Formula  Symmetry  Case  Theory  Surface energy [J/m2]
MgH4C4O6  C2/c, monoclinic  (111) face, top layer half a plane of H, then O  r²SCAN  0.33
In6TeO12  R-3  (21-34) surface, ending in O over In6TeO10  r²SCAN  1.39
Sr5Bi2Te2S6  P-3m1, trigonal  (0001) face, top layer Te, then Bi  r2SCAN+rVV10  0.15
Nb3As  P42/n, tetragonal  (001) face, top layer Nb (out of NbAs), then As (out of NbAs) and 2 Nb  r²SCAN  2.19